r2SCAN with spin–orbit coupling predicts that holes in CuBiSF2 (space group Cmcm) has a S at carrier concentration 1e+18 cm⁻³ and T = 600 K of 732 μV K⁻¹, a S at carrier concentration 1e+19 cm⁻³ and T = 600 K of 535 μV K⁻¹, a S at carrier concentration 1e+20 cm⁻³ and T = 600 K of 342 μV K⁻¹ and a S at carrier concentration 1e+21 cm⁻³ and T = 600 K of 171 μV K⁻¹. r2SCAN+U gives the sodium iron oxide Na3FeO3 (space group P21/c) a one-dimensional rms displacement of Na atoms at 298 K of 0.115 Å, a one-dimensional rms displacement of Fe atoms at 298 K of 0.079 Å and a one-dimensional rms displacement of O atoms at 298 K of 0.101 Å.